We ran DFT (PBEsol) on ZrSi3O8 in C2, monoclinic ([010]–[100] shear strain: +1.5%) and found that its strain energy per atom is 0.237 meV per atom and its stress in shear is 0.346 GPa.
When ordered Cd0.5Hg0.5Te in P3m1, trigonal (P3m1 site ordering, fraction of unlike pairs = 12%) is calculated with DFT (PBE), the theoretical bandgap is 0.00 eV.
We ran MACE-MPA-0+D3(BJ) (machine-learned potential) on B6N5P in P-6m2, hexagonal and found that its E_f is -0.63 eV/atom.
When TaRe in P4/nmm, tetragonal is calculated with DFT (PBE), the D(E) averaged from about 0.2 eV below to about 0.2 eV above E_F is 0.667 states/eV per atom, the average electron speed at the Fermi level is 3.639 10⁵ m/s, the direction-averaged Drude plasma frequency is 4.781 eV, the unscreened plasma energy in the basal plane is 5.073 eV, the ħω_p,c is 4.135 eV and the direction-averaged resistivity scaling figure of merit (ρ_0λ) is 10.84 10⁻¹⁶ Ω m².
We ran PW91 on TaWMo2N4 in P3m1, trigonal (remark: doubtful: it includes the strain energy of another functional's geometry) and found that its E_f is -0.29 eV/atom.
We ran HSE06@PBE on rhombohedral potassium niobium oxide (at 6 GPa) and found that its theoretical minimum direct band gap is 4.553 eV.
When ordered Mg0.5Zn0.5O in R3m, rhombohedral ((0001) plane strained biaxially by +2.4%, remaining dimensions unchanged) is calculated with DFT (PBEsol), the strain energy per atom is 12.33 meV per atom and the half-trace of the in-plane stress tensor (compression negative) is 6.899 GPa.
When HfZrO4 in P-4m2 (+0.75% biaxial strain in the (001) plane) is calculated with DFT-LDA, the theoretical minimum direct band gap is 4.111 eV.